Simulation summary

Calculations on a (001) film of RhPtPd4 (about 13 Å thick (on the ordered crystal's own axes), with Ag for the outermost Pd) with GGA-PBEsol (remark: doubtful) yield a net spin moment of 0.22 μ_B/atom.
Calculations on a film, in (10-10) orientation, of BaRh2In (about 12 Å thick, orientation given in the ordered crystal's axes, with cobalt in place of the outermost rhodium) with HSE06 hybrid DFT yield a net spin moment of 0.46 μ_B/atom.
Calculations on the (10-10) surface of CaPd2Sn (P63/mmc) (11.8 Å film) with vdW-DF-C09 (remark: doubtful: it includes the strain energy of another functional's geometry) yield a surface energy σ of 1.46 J/m2.
With r²SCAN+SOC, we obtain for Ti2WSi2 (P4/mbm) an average DOS within approximately ±0.4 eV of the Fermi level of 0.410 states/eV per atom.
With GGA-PBEsol, we obtain for the (100) surface plane of GaAl2N3 (I-4m2) (7.8 Å thin film) a surface energy σ of 2.27 J/m2.
With r2SCAN meta-GGA, we obtain for Ta_Mo in ordered VW0.5Mo0.5Te4 (P3m1) (substituted fraction x = 1/4) (remark: doubtful: the moment doesn't fit the electron count, so bands are partly filled on this k-mesh) a net spin magnetic moment per cell of 8.112 μB and a largest atomic spin magnetic moment of 1.258 μB.
With GGA-PBEsol, we obtain for Al_Ga (12-fold site) in ZrMnGa5 (P4/mmm) (substituted fraction x = 1/20) an a-axis length of 4.079 angstrom, a lattice constant c of 6.727 angstrom, an average distance from the dopant site to its 12 nearest neighbors of 2.882 angstrom and a per-atom volume change ΔV/V0 of 0.159 %.
Calculations on the (110) surface of Fr2NbBr6 (Fm-3m) (15.2 Å film) with GGA-PBEsol yield a surface energy σ of 0.10 J/m2.
With AM05, we obtain for Pb_As in BaLaNi2As2 (P-3m1) (substituted fraction x = 1/8) (remark: doubtful: it includes the strain energy of another functional's geometry) a substitution energy of 2.21 eV.
With PBEsol+DMFT, we obtain for neutral Vac_Hf in Hf3CrAl3Ge2 (P31m) (supercell of 27 atoms) a largest persistent d-electron local moment in the paramagnet of 2.300 μB and a largest instantaneous d-shell moment m_inst of 2.839 μB.
With rev-vdW-DF2, we obtain for palladium bromide (PdBr2) (P42/mnm) an average DOS within approximately ±0.4 eV of the Fermi level of 0.513 states/eV per atom.
Calculations on a neutral Zr-on-Y antisite in Y2ScZr3N6 (C2/m) (36-atom cell) with r2SCAN meta-GGA yield an average DOS within approximately ±0.4 eV of the Fermi level of 0.231 states/eV per atom.
Calculations on CrRu (Pm-3m) with r²SCAN-L yield a V/N of 13.3 A^3/atom.
Calculations on Mn_Ta in tantalum phosphide (TaP) (I41md) (x_Mn = 25%) with mBEEF (remark: doubtful: the moment doesn't fit the electron count, so bands are partly filled on this k-mesh) yield a net spin magnetic moment per cell of 2.332 μB and a largest atomic spin magnetic moment of 3.367 μB.
Calculations on a sheet of InSb3S6 (Cmc21) (2 layers) with r2SCAN meta-GGA yield a theoretical smallest direct gap of 1.692 eV.
With GGA-PBEsol, we obtain for Ti6SiC2N2 (C2/m) a V/N of 11.6 A^3/atom.
Calculations on the (110) surface plane of Pd2AuZn (Fm-3m) (11.0 Å thin film) with r²SCAN+SOC yield a workfunction of 4.89 eV.
Calculations on Sr2ZnO3 (Immm) with DSH yield a theoretical energy band gap of 3.45 eV.
Calculations on Ba2Pt3Zn6 (P-62m) with GGA-PBEsol yield a V/N of 20.2 A^3/atom.
With HSE06 hybrid DFT, we obtain for Zn_Al (site 3 of 4) in NbMoCoAl9 (P312) (substituted fraction x = 1/27) a substitution energy of 0.76 eV.
With r²SCAN+rVV10, we obtain for Mn2Au4Pd3 (C2/m) (remark: not the ground state) an average DOS within approximately ±0.4 eV of the Fermi level of 0.370 states/eV per atom, a spin polarisation in the vicinity of the Fermi level of -21.26 % and a largest atomic spin magnetic moment of 4.321 μB.
With HSE06 hybrid DFT, we obtain for Si_Al (4-fold site) in MgInAlO4 (Cm) (substituted fraction x = 1/4) a theoretical largest energy gap near the Fermi level of 1.822 eV, a theoretical electronic gap between occupied and empty levels of 0.198 eV, a net spin magnetic moment per cell of 1 μB and a largest atomic spin magnetic moment of 0.169 μB.
With HSE06 hybrid DFT, we obtain for the (110) surface plane of CaLaNiCu (Amm2) (4.3 Å thin film) (remark: doubtful: it includes the strain energy of another functional's geometry) a surface energy σ of 0.82 J/m2.
Calculations on Br_B in AlB2-type tantalum diboride (P6/mmm) (substituted fraction x = 1/16) with r2SCAN meta-GGA yield an average DOS within approximately ±0.4 eV of the Fermi level of 0.278 states/eV per atom.